First-principles data

We ran r²SCAN on Ga3AlS2Se4 (space group P1, triclinic) and found that its average distance d_avg from Al to the 4 nearest atoms is 2.369 Å.
When GaAlIn10P12 (space group Cm, monoclinic) is calculated with HSE06, the average distance d_avg from Al to the 4 nearest atoms is 2.416 Å and the average distance d_avg from Ga to the 4 nearest atoms is 2.422 Å.
We ran HSE06 on Ga3AlMg2S4Se4 (space group P1, triclinic) and found that its average distance d_avg from Al to the 4 nearest atoms is 2.327 Å.
When Ga3AlZn2Se4S4 (space group P222, orthorhombic) is calculated with PBEsol, the average distance d_avg from Al to the 4 nearest atoms is 2.289 Å.
We ran HSE06 on Ga2InAlCu2Ag2Se4Te4 (space group C2, monoclinic) and found that its average distance d_avg from Al to the 4 nearest atoms is 2.531 Å and its average distance d_avg from In to the 4 nearest atoms is 2.684 Å.
When Ga5AlIn2P6Sb2 (space group Pm, monoclinic) is calculated with r²SCAN, the average distance d_avg from Al to the 4 nearest atoms is 2.517 Å and the average distance d_avg from Ga to the 4 nearest atoms is 2.473 Å.
When InAl2Se3 (space group C2/m) is calculated with HSE06+D3, the average distance d_avg from Al to the 4 nearest atoms is 2.487 Å.
When AlGa7C6 (space group Pm) is calculated with r²SCAN, the average distance d_avg from Al to the 4 nearest atoms is 2.038 Å and the average distance d_avg from Ga to the 4 nearest atoms is 2.116 Å.
We ran r²SCAN on Ga4AlIn5P4Sb6 (space group Cm) and found that its average distance d_avg from Al to the 4 nearest atoms is 2.642 Å and its average distance d_avg from In to the 4 nearest atoms is 2.685 Å.
We ran PBEsol on Al2B4SbAs5 (space group Cm, monoclinic) and found that its average distance d_avg from Al to the 4 nearest atoms is 2.449 Å.
When GaAl3Cu4Se2Te6 (space group P1, triclinic) is calculated with r²SCAN, the average distance d_avg from Al to the 4 nearest atoms is 2.589 Å.
When InAlGa8As2P8 (space group C2, monoclinic) is calculated with r²SCAN, the average distance d_avg from Al to the 4 nearest atoms is 2.365 Å and the average distance d_avg from In to the 4 nearest atoms is 2.519 Å.
We ran HSE06+D3 on GaAl5Se6 (space group Cm, monoclinic) and found that its average distance d_avg from Al to the 4 nearest atoms is 2.466 Å.
We ran HSE06 on Ga2AlCu4BS8 (space group C2, monoclinic) and found that its average distance d_avg from Al to the 4 nearest atoms is 2.233 Å and its average distance d_avg from B to the 4 nearest atoms is 1.963 Å.
We ran r²SCAN on GaAlCa2O5 (space group P1, triclinic) and found that its average distance d_avg from Al to the 4 nearest atoms is 1.828 Å.
When AlGa4P2As3 (space group Cm) is calculated with r²SCAN, the average distance d_avg from Al to the 4 nearest atoms is 2.400 Å and the average distance d_avg from Ga to the 4 nearest atoms is 2.422 Å.